{"formula": "gas-phase reaction SiH3OCH(CH3)2 → CH3C(CH3)O + SiH4", "xc": "optB88-vdW//PBE0-D3(BJ)", "remark": "not checked against measurements", "enthalpy of reaction at 298 K [kJ/mol]": 119.9}
{"formula": "homogeneous gas-phase silylation step SiCl(CH3)3 + SiH4 → CH3SiCl(CH3)SiH3 + CH4", "xc": "CCSD(T)//ωB97X-D3(BJ)", "remark": "not checked against measurements", "ΔH_rxn at 298 K [kJ/mol]": 12.6}
{"formula": "gas-phase reaction CH3CH(CH3)NCCH2 → CH3CHCH2 + CH2CNH", "xc": "ωB97M-V//PBE0-D3(BJ)", "remark": "not checked against measurements", "enthalpy of reaction at 298 K [kJ/mol]": 82.5}
{"formula": "homogeneous gas reaction SiH(CH3)3 + OH → SiH(CH2)(CH3)2 + H2O (abstraction route)", "xc": "ωB97M-V//ωB97X-D3(BJ)", "ΔH_rxn at 298 K [kJ/mol]": -65.5, "reaction Gibbs energy Δ_rG at 100 °C and 1 bar [kJ/mol]": -74.1, "reaction Gibbs energy Δ_rG at 200 °C and 1 bar [kJ/mol]": -76.3, "reaction Gibbs energy Δ_rG at 300 °C and 1 bar [kJ/mol]": -78.4, "reaction Gibbs energy Δ_rG at 400 °C and 1 bar [kJ/mol]": -80.5}
{"formula": "gas-phase reaction AlH2(CH3CH(CH3)O) → AlH3 + CH3C(CH3)O", "xc": "r2SCAN+rVV10//PBE0-D3(BJ)", "remark": "the same calculation in ωB97M-V missed its lab check", "enthalpy of reaction at 298 K [kJ/mol]": 191.6}
{"formula": "gas-phase reaction BiH2(NEt2) → BiH2(NHEt) + C2H4", "xc": "r2SCAN-D4//PBE0-D3(BJ)", "remark": "not checked against measurements", "enthalpy of reaction at 298 K [kJ/mol]": 76.1}
{"formula": "gas-phase reaction BH2N(C(CH3)(NCH3))(CH3) → BH2N(C(CH3)(N))(CH3) + CH3", "xc": "rev-vdW-DF2//PBE0-D3(BJ)", "remark": "not checked against measurements", "enthalpy of reaction at 298 K [kJ/mol]": 330.9}
{"formula": "gas-phase insertion reaction of SiH2 with Nb(CH3)3Cl2 giving Nb(SiH2CH3)(CH3)2Cl2", "xc": "PW6B95-D3(BJ)//ωB97X-D3(BJ)", "remark": "the same calculation in ωB97M-V missed its lab check on transition metals' reaction enthalpies", "ΔH_rxn at 298 K [kJ/mol]": -247.4}
{"formula": "the gas-phase reaction HfEt4 + NH3 → HfEt3(NH2) + C2H6", "xc": "PBE0-D3(BJ)", "remark": "not checked against measurements", "enthalpy of reaction at 298 K [kJ/mol]": -121.9, "molar reaction entropy Δ_rS_m at 298 K and 1 bar [J/(mol K)]": 8}
{"formula": "gas-phase reaction SiCl2 → SiCl + Cl", "xc": "RPBE//PBE0-D3(BJ)", "enthalpy of reaction at 298 K [kJ/mol]": 412.0}
{"formula": "gas-phase reaction GaMe2(OEt) → GaMe2(OH) + C2H4", "xc": "PBE0-D3(BJ)", "remark": "not checked against measurements", "enthalpy of reaction at 298 K [kJ/mol]": 66.0, "molar reaction entropy Δ_rS_m at 298 K and 1 bar [J/(mol K)]": 156}
{"formula": "gas-phase reaction Zn(OMe)2 + H2S → Zn(OMe)(SH) + MeOH", "xc": "r2SCAN-D4//PBE0-D3(BJ)", "remark": "not checked against measurements", "enthalpy of reaction at 298 K [kJ/mol]": -61.8}
{"formula": "the gas-phase reaction cyclo[CH(SiH3)CHCHCHCH] → Cp + SiH3", "xc": "PBE0-D3(BJ)", "enthalpy of reaction at 298 K [kJ/mol]": 286.5, "ΔrS at 298 K, 1 bar [J/(mol K)]": 175}
{"formula": "gas-phase reaction IrCp(C2H4)2 + H2 → IrH(C2H4)2 + CpH", "xc": "PBE0-D3(BJ)", "remark": "not checked against measurements", "enthalpy of reaction at 298 K [kJ/mol]": 185.4, "molar reaction entropy Δ_rS_m at 298 K and 1 bar [J/(mol K)]": 75}
{"formula": "gas-phase ligand-exchange reaction RhCl(PF3)2 + Al(CH3)3 → Rh(CH3)(PF3)2 + Al(CH3)2Cl", "xc": "r2SCAN-D4//ωB97X-D3(BJ)", "remark": "not checked against measurements", "ΔH_rxn at 298 K [kJ/mol]": -38.4}
{"formula": "the gas-phase reaction AuMe3(PMe3) + H2O → AuMe2(OH)(PMe3) + CH4", "xc": "r2SCAN-D4//PBE0-D3(BJ)", "remark": "not checked against measurements", "enthalpy of reaction at 298 K [kJ/mol]": -41.4}
{"formula": "the gas-phase reaction SiMe3(NMe2) → SiHMe3 + MeN=CH2", "xc": "PBE0-D3(BJ)", "remark": "not checked against measurements", "enthalpy of reaction at 298 K [kJ/mol]": 156.1, "molar reaction entropy Δ_rS_m at 298 K and 1 bar [J/(mol K)]": 160}
{"formula": "gas-phase reaction MoOI3 → MoOI2 + I", "xc": "r2SCAN-D4//PBE0-D3(BJ)", "remark": "not checked against measurements", "enthalpy of reaction at 298 K [kJ/mol]": 226.2}
{"formula": "the gas-phase reaction Mo(C6H6)(CO)3 → Mo(C6H6)(CO)2 + CO", "xc": "CCSD(T)//PBE0-D3(BJ)", "remark": "the same calculation in ωB97M-V missed its lab check", "enthalpy of reaction at 298 K [kJ/mol]": 209.3}
{"formula": "gas-phase reaction SeH(NiPr2) → SeH(NHiPr) + propene", "xc": "ωB97M-V//PBE0-D3(BJ)", "remark": "not checked against measurements", "enthalpy of reaction at 298 K [kJ/mol]": 66.9, "ΔG_rxn at 298 K and 1 bar [kJ/mol]": 10, "ΔG_rxn at 500 K and 1 bar [kJ/mol]": -29, "ΔG_rxn at 700 K and 1 bar [kJ/mol]": -68}
{"formula": "the gas-phase reaction Pt(CH3)3Cp → Pt(CH3)2Cp + CH3", "xc": "rev-vdW-DF2//PBE0-D3(BJ)", "remark": "not checked against measurements", "enthalpy of reaction at 298 K [kJ/mol]": 218.9}
{"formula": "the gas-phase reaction CH3NHCN → CH3 + NHCN", "xc": "ωB97M(2)//PBE0-D3(BJ)", "enthalpy of reaction at 298 K [kJ/mol]": 327.2}
{"formula": "the gas-phase ligand exchange TaBr5 + SiH2Cl2 → TaHBr4 + SiHBrCl2", "xc": "r2SCAN-D4//ωB97X-D3(BJ)", "remark": "not checked against measurements", "ΔH_rxn at 298 K [kJ/mol]": 29.5}
{"formula": "the gas-phase reaction Al(CH3CH(CH2)CH3)2F → Al(CH3CH(CH2)CH3)(CH3CHCH2)F + CH3", "xc": "RPBE//PBE0-D3(BJ)", "remark": "not checked against measurements", "enthalpy of reaction at 298 K [kJ/mol]": 275.3}